Simulation summary

CoNiCuSn (Amm2), 1/1 SL; SOGGA (remark: doubtful: it includes the strain energy of another functional's geometry); formation energy: -0.09 eV/atom